Simulation summary

RPBE//r²SCAN+rVV10 predicts that the ligand transfer F* + ZrCl4 → Cl* + ZrFCl3, which hands Cl to a top Si atom (originally bonded to 3 O and 1 F) on (101) surface of α-cristobalite SiO<sub>2</sub> with 4.9 F/nm² (1.63 nm² surface cell) (remark: not checked against measurements) has a binding energy of the reactant on the surface before reaction (negative if bound) of 0.30 eV, a ΔE (separated reactants → separated products) of 0.28 eV, an energy of the adsorbed products relative to the separated reactants, before desorption of 0.62 eV and a ΔE<sub>des</sub> of the gaseous product of -0.34 eV.
r²SCAN+rVV10 gives the reaction Si-H* + SiH2(NHtBu)2 → Si-SiH2(NHtBu)* + tBuNH2 (ligand exchange on a hydrogen-ended surface) on H-terminated Si(100)-(2×1) with one H per dimer atom (1.18 nm² supercell) a length of the new Si-Si bond in the product of 2.37 Å.
HSE06 hybrid DFT gives a missing germanium atom (v<sub>Ge</sub>) in alpha-quartz germanium oxide (#152) (spin-polarized, total moment 1 μB at charge state -3 and 0 μB at charge state -4) (remark: one charge is never the lowest (negative U); an unsure charge correction; the carrier changes its orbital on the way; one vibration describes it poorly; such barriers missed their lab check, and real ones can be far lower) a classical barrier for electron capture at charge state -3 (configuration-coordinate diagram) of 0.01 eV.
DFT (PBEsol) gives P42/nmc tetragonal HfO<sub>2</sub> containing 3.12% calcium and 6.25% niobium on the metal sites (σ = 0, single SQS configuration, Hf<sub>29</sub>Nb<sub>2</sub>CaO<sub>64</sub>) (remark: the same calculation in r2SCAN+rVV10 missed its lab check; the tetragonal cell is distorted, and is tetragonal only on average) a relative energy (polar Pca2_1 phase = 0) of 47.9 meV per formula unit.
ωB97M-V/SMD//B3LYP-D4 with no outer waters and a literature proton hydration energy predicts that the acid dissociation [As(C<sub>4</sub>H<sub>4</sub>O<sub>6</sub>)(OH)] ⇌ [As(C<sub>4</sub>H<sub>3</sub>O<sub>6</sub>)(OH)]⁻ + H⁺ in water (ligand, in any protonation state: L-tartrate) (remark: this method missed its lab check; the method's mean absolute error on like measurements is 4.1 log units) has an ionisation constant pKa at 25 °C of 1.4 and a ΔG°_rxn(25 °C) of 8.2 kJ mol⁻¹.
r2SCAN meta-GGA gives an O atom (bonded to 2 In and 2 Zn; 3.67 Å from the defect) at interstitial H (charge -1; as a hydroxyl; nearest metals Zn at 2.2 Å, In at 2.4 Å, Zn at 2.4 Å, Zn at 2.7 Å and Zn at 3.0 Å) in non-crystalline In–Ga–Zn oxide with [In]:[Ga]:[Zn] = 1:1:2 (remark: such values missed their lab check; a learned potential made the glass; it may ionize in a larger cell; metals trap two of the electrons, and in HSE06 such forms are almost never as stable as charge +1; the sign means little, as η is near 1) a C_Q (e²qQ/h) of ¹⁷O of 2.69 MHz and an EFG asymmetry parameter η of 1.
r2SCAN meta-GGA gives a missing phosphorus atom adjacent to a cadmium substitutional on gallium (v<sub>P</sub>–Cd<sub>Ga</sub>) in GaP (gallium monophosphide) (charge state 0) a Bader charge of one P atom 4.5 Å from the defect center of -0.79 e.
r2SCAN meta-GGA predicts that the W_Mo + N_i defect complex in cubic Mo (molybdenum) (#229) (108-site supercell, pair separation 1.94 Å, 4 common host neighbors, N coordinated by 5 Mo) has a minimum N-Mo distance of 1.93 Å.
ωB97M-V/SMD//B3LYP-D4 gives the water-mediated scission of the Si–O bond in the silicon model cluster SiH<sub>2</sub>(SiH<sub>3</sub>)–OH in the aqueous phase (associative reaction in pure water with 3 more waters included explicitly) (remark: this method missed its lab check) a reactant-complex free energy at 25 °C, referenced to the free reactants of 17.0 kJ mol⁻¹, a G(adduct intermediate) − G(separated reactants) at 25 °C of 95.7 kJ mol⁻¹ and a G<sub>rel</sub> of the product complex (25 °C, reference: infinitely separated reactants) of 15.5 kJ mol⁻¹.
r2SCAN meta-GGA gives cubic BAs (boron monoarsenide) (#216) ((100) biaxial tension, equal in-plane strains, zero out-of-plane normal stress) (remark: not checked against measurements) a theoretical strength σ<sub>th</sub> under biaxial loading (first maximum of true stress vs. strain) of 30.1 GPa, a biaxial engineering strain at peak stress of 24 % and a ratio of theoretical strength to biaxial modulus (σ<sub>th</sub>/M) of 0.093.
ωB97M-V//r²SCAN+rVV10 predicts that the reaction O-H* + ZnEt2 → O-ZnEt* + C2H6 (first ligand exchange) on Cl-treated α-Al<sub>2</sub>O<sub>3</sub>(0001) with 5.1 terminal Cl and 5.1 μ-OH per nm² (1.37 nm² surface cell) (remark: r2SCAN+rVV10 missed its lab check on barriers; a lower path may exist) has a barrier height referenced to the adsorbed state of 0.83 eV, a transition-state energy relative to the separated reactants of 0.39 eV, a reverse barrier from an intermediate of 2.52 eV and an overall kinetic barrier for reaction and desorption (largest cumulative climb between any state and a later one) of 0.83 eV.
DD-RSH-CAM predicts that Re on Y's site in YAl3N4 (Cm) (an ordered alloy) (remark: spin-orbit coupling matters here, and is left out; less sure for a partly filled d or f shell; a charge may not be stable) has a (0/-2) CTL above the VBM of 3.97 eV and a (0/-2) CTL below the CBM of 0.29 eV.
PBEsol + Landauer transport predicts that the [1-210]-tilt symmetric grain boundary on (20-25) in hcp-Ti (remark: the same calculation in r2SCAN missed its lab check) has an AR of 1.52 fΩ m², a ⟨R⟩, average electron reflection probability of 50.8 % and a G/A (Landauer) of 0.3351 ×10¹⁵ S/m².
CCSD(T)//ωB97X-D3(BJ) predicts that the gas-phase dissociative electron attachment e⁻ + WOCl4(OH2) → WOCl3(OH2) + Cl⁻ (remark: not checked against measurements; some of this molecule's thresholds have a large triples correction) has a thermochemical onset at 0 K of -0.97 eV.
RPBE ΔSCF on r²SCAN+rVV10 geometries gives a Cl atom (bonded to 3 Ru of the surface; one of 2 alike) of reacted WCl6 (split into Cl4W (on Ru) and 2 × Cl (on Ru)) on bare Ru(0001) (coverage 0.99 per nm²) (remark: not checked against measurements; other products may be lower) a Cl 2p3/2 binding energy shift relative to Cl bonded to W in gas-phase WCl<sub>6</sub> (work function of the adsorbate-free surface added) of -1.84 eV.
transition-state theory on r²SCAN+rVV10 with rev-vdW-DF2's prefactor gives a Re adatom on bare RuAl(110) (remark: this method missed its lab check on barriers; the slab's magnetism may be an artefact) a site-to-site jump frequency per path along the easiest direction at 25 °C of 7.2e-14 s⁻¹, a site-to-site jump frequency per path along the easiest direction at 100 °C of 9.7e-09 s⁻¹, a site-to-site jump frequency per path along the easiest direction at 250 °C of 0.0068 s⁻¹ and a site-to-site jump frequency per path along the easiest direction at 400 °C of 12 s⁻¹.